Simulation summary

| crystal | system | functional | remark | result |
|---|---|---|---|---|
| a 4-atom Cu cluster on Ge(100)-(2×1), with one H on each dimer atom | unreacted with the surface | HSE06+D3(BJ)//r²SCAN+rVV10 | the same calculation in r2SCAN+rVV10 missed its lab check; may include a change of the surface itself; an atom lies within the surface; rests on an intact structure that is metastable against reacting with the surface; the flat form isn't level | energy of the heaped or upright form less the flat-lying form 0.15 eV |
| amorphous Al2O3 with 7.2 OH per nm² | reaction [C5H7O2]* + Mo(MeCp)(CO)2(NO) → [C5H7O2]Mo(MeCp)(CO)(NO)* + CO (Mo(MeCp)(CO)2(NO) = dicarbonyl(methylcyclopentadienyl)(nitrosyl)molybdenum) at a full inhibitor layer of acetylacetone (enol) (bound by Hacac + OH* → C5H7O2* + H2O; 3.6 per nm²), less one molecule per cell,, 1.11 nm² cell | r²SCAN+rVV10 | an unconfirmed saddle; one patch of a glass that a learned potential made; the slab has a lower form | net Bader charge of the reacting O atom at the TS -1.23 e; net Bader charge of the reacting Mo atom at the TS 1.55 e; net Bader charge of the reacting C atom at the TS 1.14 e |
| bare Mo(110) versus amorphous Si3N4 with 4.3 NH2 and 4.3 NH per nm² | initial uptake of MoCl5 after the inhibitor 1-octanethiol (100 Pa; a full layer wherever it stays), precursor at 10 Pa | transition-state theory on optB88-vdW//r²SCAN+rVV10 (no better than guessing on published processes) | r2SCAN+rVV10 missed its lab check on sticking probabilities; first steps on ideal surfaces, not a film's selectivity; one patch of a glass that a learned potential made; the slab has a lower form; this approach missed its lab check on selectivity; uptake on Mo(110) is rough; uptake on Si3N4 may be too high | base-10 logarithm of the uptake rate on Mo(110) relative to Si3N4 at 250 °C -26.4; base-10 logarithm of the uptake rate on Mo(110) relative to Si3N4 at 400 °C -21.5; base-10 logarithm of the uptake rate on Mo(110) relative to Si3N4 at 550 °C -18.0 |
| amorphous HfO2 with 6.7 OH per 100 Å² of surface | dimethylbis(methylcyclopentadienyl)hafnium adsorbed on a full inhibitor layer of (dimethylamino)trimethylsilane (bound by SiMe3(NMe2) + H* → SiC3H9* + C2H7N; 2.5 per nm²), less one molecule per cell,, A = 1.19 nm² per cell | r²SCAN+rVV10 | not checked against measurements; one patch of a glass that a learned potential made | adsorption energy of the intact molecule, negative when bound -1.06 eV |
| O-deficient site (V_O) with added F close to the a-HfO2/a-InGaZn4O7 interface | distance from interface 2 into the amorphous InGaZn4O7: 0.1 Å | DFT-HSE06 | one site in one model; shallow levels aren't counted | Fermi-level-independent charge state in the band gap of amorphous InGaZn4O7 1 e |
| Si (silicon) | N-vacancy pair (N_Si–V_Si), total spin moment of 0 μB in the +1 charge state and 1 μB in the 0 charge state | DFT-HSE06 | such barriers missed their lab check, and real ones can be far lower | Marcus activation energy for hole capture by the defect in charge state 0 0.00 eV |
| amorphous In-Ga-Zn oxide (In:Ga:Zn = 1:1:2) | Zn atom (bonded to 5 O; 3.59 Å from the defect) at an O vacancy (charge +2; the missing O was bonded to 2 Ga and 1 Zn; nearest metals Ga at 2.1 Å, Zn at 2.4 Å, Zn at 3.1 Å, Ga at 3.2 Å and Zn at 3.5 Å) | DFT-r2SCAN | such values missed their lab check; a learned potential made the glass; the sign means little, as η is near 1 | C_Q(⁶⁷Zn) 18.5 MHz; EFG tensor asymmetry 0.98 |
| reaction Ru(Me-amd)2(CO)2(g) + 4 HCOOH(g) → Ru(s) + 4 HCN(g) + 10 CO(g) + 11 H2(g) | Me-amd: N,N'-dimethylacetamidinate | CCSD(T) with measured sublimation enthalpies | - | enthalpy change of the reaction at 298 K 12.19 eV |
| the reaction CH3CH2CC* → CH3CHCC* + H* on Co/Si-terminated CoSi2(110) | - | rev-vdW-DF2 | not checked against measurements | reaction energy relative to isolated adsorbed species, without coadsorbate interactions 0.31 eV |
| surface reaction Ti(CH3)2Cl2* + H* → Ti(CH3)Cl2* + CH4* on the Al-terminated Al3Ti(110) surface | - | r²SCAN+rVV10//rev-vdW-DF2 | the same calculation in rev-vdW-DF2 missed its lab check | energy barrier measured from the isolated adsorbed reactants 1.01 eV |
| β-Si3N4(0001) with 6.0 NH2/nm² and 6.0 NH/nm² | band of the bend of CH bonded to two C and Hf (mixed with the C-C stretch of CH bonded to two C and Hf; the highest in wavenumber of 5 such; 2 modes per cell) at the reacting site after the step N-H* + HfCp(NMe2)3 → N-Hf(C5H5)(NMe2)2* + HNMe2, in-plane cell area of 1.5 nm² | DFT-PBEsol | not checked against measurements; the product may have lower forms; rough, from few k-points | I_IR per cell (in-plane, x + y) 5.4 km/mol |
| otherwise H-covered Si(001)-2×1, with its top layer of Ge | reaction SnH2* → Sn* + H2(g) (elimination from an adsorbed fragment; the group's H leaves with one of its own H atoms) bridging neighbouring atoms of two dimers in one row (Ge and Ge), 2.36 nm² cell | rev-vdW-DF2//r²SCAN+rVV10 | not checked against measurements | reaction energy with products at infinite separation 0.22 eV; ΔE_r to the adsorbed product state, prior to desorption 0.19 eV; desorption energy of the gas-phase product 0.04 eV |